First-principles data

At the r2SCAN meta-GGA level, Ca2TaTiO6 (space group R3) (on the lattice of Ca2TaPbO6) shows a magnetization M of 0.1 μB/atom.
At the HSE06 hybrid DFT level, Co3N (tricobalt nitride) (space group P6322) (+1.6% biaxial strain in the (10-10) plane) shows a magnetization M of 1.0 μB/atom.
At the HLE16 level, Rb2FeSe2 (space group Ibam) shows a magnetization M of 0.8 μB/atom.
At the HSE06 hybrid DFT level, NbCr2Se5S (space group Cm) shows a magnetization M of 0.6 μB/atom.
At the DFT (PBEsol) level, Mn2Fe5Pt (space group P4mm) shows a magnetization M of 1.9 μB/atom.
At the HSE06 hybrid DFT level, CrBr2 (chromium dibromide) (space group C2/m) shows a magnetization M of 0.0 μB/atom.
According to HSE06 hybrid DFT, C15 uranium dialuminide has a magnetization M of 1.1 μB/atom.
At the rVV10+SOC level, beta-oxygen (space group R-3m) shows a magnetization M of 1.0 μB/atom.